formula & system & theory & remark & ¹⁷O QCC (C_Q) [MHz] \\
\hline
non-crystalline In–Ga–Zn oxide with [In]:[Ga]:[Zn] = 5:1:3 & O atom (bonded to 2 In and 2 Zn; 2.93 Å from the defect) at interstitial H (charge +1; as a hydroxyl; nearest metals Zn at 2.3 Å, In at 2.6 Å, In at 2.7 Å, In at 2.8 Å and In at 2.9 Å) & HSE06 on r2SCAN geometries & such values missed their lab check; a learned potential made the glass & 1.07 \\